Computed values

DFT-r2SCAN predicts that RbAu₂Zn₃ (space group P6/mmm, No. 191) has a heat of formation of -0.19 eV/atom.

DFT-r2SCAN gives Li₃Mg₂Pd₃Ge₃ (space group P3m1, No. 156) a magnetic moment of 0.00 μB per atom.

DFT-r2SCAN gives K9Ca3Rh4Si4 (space group P4/nmm) a calculated bandgap of 0.00 eV.

r2SCAN+rVV10, averaged at 300 K gives ThTe₃ (thorium tritelluride) (space group P2₁/m, No. 11) a mean hole effective mass mh* of 1.18 m₀.

DFT-HSE06 gives TlBH₄ (thallium(I) borohydride) (space group P6₃mc, No. 186) a calculated Eg^dir of 4.31 eV.

DFT-r2SCAN predicts that Cs₂TiF₆ (cesium hexafluorotitanate) (space group P3̄m1, No. 164) has a high-frequency dielectric constant of 2.36, a min. optical phonon freq. (Γ point) of 57 cm-1 and a highest zone-centre phonon wavenumber with the longitudinal-optical (LO) correction of 647 cm-1.

r2SCAN+rVV10 predicts that Cs₂Ge₂Se₅ (space group C2/c, No. 15) has a magnetic moment of 0.00 μB per atom.

DFT-r2SCAN predicts that AgPbMgF5 (space group P-1) has a magnetic moment of 0.00 μB per atom.